crystal & system & theory & remark & result \\
\hline
bare monoclinic ZrO2(-111) & surface Zr atom (bonded to 6 O, and to O of the adsorbate; 1.3 Å below the adsorbate-free surface's top heavy atom; one of 3 alike) beside intact adsorbed Si(OEt)4, coverage 0.75 per nm² & PBEsol ΔSCF on r2SCAN+rVV10 geometries & its lab check passed, but had no case like this; less sure for a transition metal in a compound & E_B(Zr 3d5/2) − E_B(substrate Zr 3d5/2) 0.14 eV \\
sapphire (aluminum oxide) & substitutional Zn impurity at the Al site paired with an interstitial H atom (Zn_Al–H_i), net spin moment: 1 μB for charge +1, 0 μB for charge 0 & r2SCAN & - & ΔQ in the one-dimensional configuration coordinate diagram (+1/0) 1.39 amu^½ Å; maximum ionic displacement between the +1 and 0 charge states 0.14 Å \\